crystal; space group; case; theory; calculated E_gap [eV]
Cd6SnSiNF; F-43m, no. 216; keeping the Ca6SnSiNF lattice; HSE06; 0.00